Calculated properties

Formula; Space group; Functional; Remark; Bulk modulus [GPa]
MnCo2Zn4; R-3m; PBEsol; -; 140
RhIn2; I4/mcm; PBEsol; -; 94
IrAlS; Pmn2_1, #31; MACE-MPA-0 (machine-learned potential); -; 113
KCuC2; P4/mmm, #123; LDA; -; 42
SrZn3Al; I4mm, #107; HSE06; -; 50
AgGaSe2O8; C2/m; MACE-MPA-0 (machine-learned potential); -; 41
Ta5MoSi2; P-4m2, #115; PET-MAD-S 1.6 (machine-learned potential); -; 182
CsK2InCl6; R-3, #148; Hartree-Fock; -; 13
ZnIn2; I4/mcm, #140; vdW-DF-cx; -; 51
Al2CF2; P-3m1, #164; PET-MAD-S 1.6 (machine-learned potential); doubtful: the cell is unstable against strain in DFT; 69
Ti6GaSb; Pm-3, #200; PET-OMat-S (machine-learned potential); -; 106
Na3AuI2; I4/mmm, #139; LDA; -; 22
Cd6HgS6Se; R3m, #160; Stillinger-Weber (force field); -; 61
Zr2PdCu3In2; P-4m2, #115; PBEsol; -; 140
CoPdNi2N; P4/mmm, #123; PBEsol; not the ground state; 240
Zr2PdAs3; P-4m2, #115; PET-MAD-S 1.6 (machine-learned potential); -; 112
InAl5P3Bi3; P3m1, #156; PBEsol; -; 53
LiFeHf2O6; R3, #146; PBEsol; -; 139
CuAuAg4; C2/m; EAM (force field); -; 119
MgIn2TiO6; R3, #146; MACE-MPA-0 (machine-learned potential); -; 146
Bi4SeTe5; C2/m, #12; rVV10; -; 34
LaY2Ga; Pmm2, #25; PBEsol; -; 40
Cd4ZnSTe4; R3m, #160; Stillinger-Weber (force field); -; 48
Cs2PtS2; Immm, #71; MACE-MPA-0+D3(BJ) (machine-learned potential); -; 35